rev-vdW-DF2 gives adsorbed Mo(CH2CHCHCH2)3 on Mo(110) with preadsorbed CH2CHCHCH2 at 1.7 per nm² (lateral cell area: 1.75 nm²) a nearest-neighbor distance from adsorbate Mo to surface Mo of 2.44 angstrom, a shortest adsorbate-to-substrate C–Mo bond distance of 2.16 angstrom, a shortest adsorbate-to-substrate H–Mo bond distance of 1.99 angstrom, a maximum C-C bond length within the adsorbate of 1.50 angstrom, a d_max(Mo-C) within the adsorbate of 2.32 angstrom and a d_max(C-H) within the adsorbate of 1.17 angstrom.